When Sc$_4$Ir$_5$Al (No. 123) is calculated with r2SCAN, the unscreened plasma energy of free electrons is 2.54 eV, the least unscreened plasma energy over polarisations is 1.31 eV, the lowest plasmon is 14.56 eV, the plasmonic quality −ε1/ε2 at 633 nm is 0.30, the sunlight absorbed by an opaque piece is 40 % and the daylight through a 10 nm film is 32 %.
When Ca$_3$Ir$_2$Sn$_4$ (No. 12) is calculated with r2SCAN, the unscreened plasma energy of free electrons is 3.09 eV, the least unscreened plasma energy over polarisations is 2.24 eV, the lowest plasmon is 13.33 eV, the plasmonic quality −ε1/ε2 at 633 nm is 0.07, the sunlight absorbed by an opaque piece is 47 % and the daylight through a 10 nm film is 34 %.
We ran r2SCAN on YSc2 (Cmcm) and found that its unscreened plasma energy of free electrons is 2.83 eV, its least unscreened plasma energy over polarisations is 2.26 eV, its lowest plasmon is 7.55 eV, its plasmonic quality −ε1/ε2 at 633 nm is 0.04, its sunlight absorbed by an opaque piece is 45 % and its daylight through a 10 nm film is 25 %.
We ran r2SCAN+rVV10 on BaLa3Se4 (Cmmm) and found that its unscreened plasma energy of free electrons is 4.20 eV, its least unscreened plasma energy over polarisations is 4.05 eV, its lowest plasmon is 10.86 eV, its sunlight absorbed by an opaque piece is 52 %, its daylight through a 10 nm film is 76 % and its width of hyperbolic range is 0.00 eV.
We ran r2SCAN on K$_2$Na$_3$Pb (No. 166) and found that its unscreened plasma energy of free electrons is 2.95 eV, its least unscreened plasma energy over polarisations is 2.16 eV, its lowest plasmon is 5.53 eV, its interband onset is 0.37 eV, its plasmonic quality −ε1/ε2 at 633 nm is 0.75 and its sunlight absorbed by an opaque piece is 40 %.
When Nb$_5$Ge$_3$C (No. 193) is calculated with r2SCAN, the unscreened plasma energy of free electrons is 2.76 eV, the least unscreened plasma energy over polarisations is 2.45 eV, the lowest plasmon is 20.45 eV, the sunlight absorbed by an opaque piece is 43 %, the daylight through a 10 nm film is 23 % and the width of hyperbolic range is 0.00 eV.
We ran r2SCAN on WRu$_2$Pt$_4$ (No. 12) and found that its unscreened plasma energy of free electrons is 4.92 eV, its least unscreened plasma energy over polarisations is 4.51 eV, its plasmonic quality −ε1/ε2 at 633 nm is 0.40, its sunlight absorbed by an opaque piece is 26 %, its daylight through a 10 nm film is 12 % and its width of hyperbolic range is 0.00 eV.
When PdPt$_3$Te$_8$ (No. 12) is calculated with r2SCAN+rVV10, the unscreened plasma energy of free electrons is 3.95 eV, the least unscreened plasma energy over polarisations is 3.63 eV, the lowest plasmon is 19.01 eV, the plasmonic quality −ε1/ε2 at 633 nm is 0.29, the sunlight absorbed by an opaque piece is 35 % and the daylight through a 10 nm film is 17 %.
We ran r2SCAN on RhTe$_2$ (rhodium ditelluride) (No. 205) and found that its unscreened plasma energy of free electrons is 4.01 eV, its lowest plasmon is 5.97 eV, its sunlight absorbed by an opaque piece is 51 %, its daylight through a 10 nm film is 22 % and its mean interband ε2 from 800 to 2500 nm is 17.
When K$_3$Ag$_2$F$_7$ (No. 68) is calculated with r2SCAN, the unscreened plasma energy of free electrons is 2.44 eV, the least unscreened plasma energy over polarisations is 0.06 eV, the lowest plasmon is 2.31 eV, the width of clear window above plasmon is 8.42 eV, the plasmonic quality −ε1/ε2 at 633 nm is 2.2 and the sunlight absorbed by an opaque piece is 42 %.
We ran r2SCAN on La3Au2Ge2 (C2/m) and found that its unscreened plasma energy of free electrons is 2.83 eV, its least unscreened plasma energy over polarisations is 2.38 eV, its lowest plasmon is 12.31 eV, its sunlight absorbed by an opaque piece is 49 %, its daylight through a 10 nm film is 29 % and its width of hyperbolic range is 0.00 eV.
When Pt$_2$PTe$_2$ (No. 194) is calculated with r2SCAN+rVV10, the unscreened plasma energy of free electrons is 4.19 eV, the lowest plasmon is 19.19 eV, the plasmonic quality −ε1/ε2 at 633 nm is 0.15, the sunlight absorbed by an opaque piece is 37 %, the daylight through a 10 nm film is 22 % and the width of hyperbolic range is 0.00 eV.
When Sc$_4$RhGa$_3$ (No. 25) is calculated with r2SCAN, the unscreened plasma energy of free electrons is 3.13 eV, the least unscreened plasma energy over polarisations is 1.55 eV, the lowest plasmon is 13.86 eV, the plasmonic quality −ε1/ε2 at 633 nm is 0.20, the sunlight absorbed by an opaque piece is 43 % and the daylight through a 10 nm film is 33 %.
We ran r2SCAN on Th$_{11}$Ru$_{12}$C$_{18}$ (No. 217) and found that its unscreened plasma energy of free electrons is 1.88 eV, its lowest plasmon is 14.95 eV, its sunlight absorbed by an opaque piece is 48 %, its daylight through a 10 nm film is 26 % and its mean interband ε2 from 800 to 2500 nm is 33.
We ran r2SCAN+rVV10 on Hf$_2$PS$_2$ (No. 166) and found that its unscreened plasma energy of free electrons is 3.83 eV, its least unscreened plasma energy over polarisations is 1.07 eV, its lowest plasmon is 1.11 eV, its interband onset is 0.93 eV, its width of clear window above plasmon is 0.00 eV and its sunlight absorbed by an opaque piece is 59 %.
We ran r2SCAN on Y$_4$N$_3$S (No. 194) and found that its unscreened plasma energy of free electrons is 3.21 eV, its least unscreened plasma energy over polarisations is 0.90 eV, its lowest plasmon is 1.68 eV, its interband onset is 0.61 eV, its width of clear window above plasmon is 1.24 eV and its sunlight absorbed by an opaque piece is 59 %.
We ran r2SCAN on MgGa$_6$Sn (No. 38) and found that its unscreened plasma energy of free electrons is 8.52 eV, its least unscreened plasma energy over polarisations is 7.60 eV, its lowest plasmon is 13.50 eV, its plasmonic quality −ε1/ε2 at 633 nm is 1.9, its sunlight absorbed by an opaque piece is 11 % and its daylight through a 10 nm film is 10 %.
We ran r2SCAN on ScMn$_3$Ge$_2$ (No. 194) and found that its unscreened plasma energy of free electrons is 3.02 eV, its least unscreened plasma energy over polarisations is 2.86 eV, its lowest plasmon is 16.00 eV, its sunlight absorbed by an opaque piece is 50 %, its daylight through a 10 nm film is 28 % and its width of hyperbolic range is 0.00 eV.
When Y$_2$NiAuAl$_4$ (No. 38) is calculated with r2SCAN, the unscreened plasma energy of free electrons is 3.56 eV, the least unscreened plasma energy over polarisations is 2.59 eV, the lowest plasmon is 14.70 eV, the plasmonic quality −ε1/ε2 at 633 nm is 0.03, the sunlight absorbed by an opaque piece is 45 % and the daylight through a 10 nm film is 21 %.
When TiPd$_5$Sb (No. 123) is calculated with r2SCAN, the unscreened plasma energy of free electrons is 2.30 eV, the least unscreened plasma energy over polarisations is 1.85 eV, the plasmonic quality −ε1/ε2 at 633 nm is 0.02, the sunlight absorbed by an opaque piece is 37 %, the daylight through a 10 nm film is 12 % and the width of hyperbolic range is 0.00 eV.
We ran r2SCAN on Mg$_{10}$In$_6$Ga (No. 162) and found that its unscreened plasma energy of free electrons is 5.70 eV, its lowest plasmon is 11.53 eV, its plasmonic quality −ε1/ε2 at 633 nm is 1.5, its sunlight absorbed by an opaque piece is 17 %, its daylight through a 10 nm film is 18 % and its width of hyperbolic range is 0.00 eV.
We ran r2SCAN on HoPt$_2$Si$_2$ (No. 129) and found that its unscreened plasma energy of free electrons is 5.11 eV, its least unscreened plasma energy over polarisations is 4.13 eV, its lowest plasmon is 18.80 eV, its plasmonic quality −ε1/ε2 at 633 nm is 0.21, its sunlight absorbed by an opaque piece is 44 % and its daylight through a 10 nm film is 40 %.
When YScSe$_2$ (No. 160) is calculated with r2SCAN, the unscreened plasma energy of free electrons is 1.70 eV, the least unscreened plasma energy over polarisations is 1.47 eV, the lowest plasmon is 17.49 eV, the plasmonic quality −ε1/ε2 at 633 nm is 0.81, the sunlight absorbed by an opaque piece is 47 % and the daylight through a 10 nm film is 58 %.
When TiRh$_6$Ga (No. 123) is calculated with r2SCAN, the unscreened plasma energy of free electrons is 4.49 eV, the least unscreened plasma energy over polarisations is 4.41 eV, the lowest plasmon is 10.78 eV, the plasmonic quality −ε1/ε2 at 633 nm is 0.17, the sunlight absorbed by an opaque piece is 31 % and the daylight through a 10 nm film is 11 %.